Calculated properties

SrCaGe (space group #62) by HSE06 => hole Fermi surface complexity factor (HSE06) 4.1, HSE06 hole effective mass along the lightest direction 0.25 m0, largest eigenvalue of the HSE06 hole effective mass tensor 3.91 m0, min[E_VB1(k) − E_VB2(k)] for the top two valence bands near the VBM (HSE06) 0.08 eV, assured HSE06 complexity factor for holes 4.1, assured hole density-of-states effective mass (HSE06) 1.27 m0
Be₃₅MoSe₃₆ (space group #8) by r²SCAN => density 4.18 g cm⁻³, E_compound − E_competing phases 118 meV atom⁻¹, cohesive energy per atom 4.00 eV atom⁻¹
Ba₇In₃O₂ (space group #139) by r²SCAN => ΔHf -1.20 eV atom⁻¹
MgZnSeS (space group P3m1) by r²SCAN => incompressibility 62 GPa
pyrochlore bismuth stannate (space group #227), (111) slab by r²SCAN (remark: may be polar) => surface energy γ 1.31 J/m2
Li₂SnTeO₆ (space group #34) by r2SCAN+rVV10 => shear modulus μ 66 GPa, Young's modulus (Y) 166 GPa
Lu₆ScIn₅O₁₈ (space group #8) by r2SCANh => net magnetic moment μ 0.00 Bohr magnetons per atom
CaZrTi2O7 (space group P-1) by r²SCAN => V/N 11.5 Å³/atom
ordered CdTe₀.₂₅Se₀.₂₅S₀.₅ (space group #82) by r2SCAN+rVV10 => V/N 28.0 Å³/atom
Ca2Rh3Si (space group R-3m), (10-11) surface by RPBE (remark: on (10−11), next to Ca and Rh) => DFT-RPBE N₂ dissociation barrier relative to the adsorbed molecule 2.62 eV, RPBE activation energy for N₂ dissociation from the gas phase 1.73 eV, RPBE dissociative adsorption energy of N₂ (adjacent fragments) 1.20 eV, RPBE energy of the N₂ dissociation transition state relative to the gas-phase molecule and clean surface 1.734 eV
ScHf44B90 (space group Cmmm) by r²SCAN => net magnetic moment μ 0.00 Bohr magnetons per atom
Pd₁₅PtBi₄ (space group #123) by r²SCAN => incompressibility 148 GPa
Zr₂Ti₂C₃ (space group #12), (101) slab by r²SCAN (remark: on (101), nearest to Ti) => DFT-r2SCAN reaction barrier for H₂O dissociation from the adsorbed molecular precursor 0.06 eV, transition-state (TS) energy for H₂O splitting at the r2SCAN level -0.84 eV
Zr₂Rh₅ZnB₂ (space group #127) by r²SCAN => V/N 13.4 Å³/atom
Hg4SeS3 (space group P-43m) by r2SCAN+rVV10 => ΔHf -0.20 eV atom⁻¹
Fe7Co (space group Im-3m), double counting: fixed, kelvin: 600 by r2SCAN+DMFT at 600 K with a fixed double counting => magnetic-ion character at the poorer band edge in DMFT, set to 0 if gapless or if a wide band determines the gap 0.00 %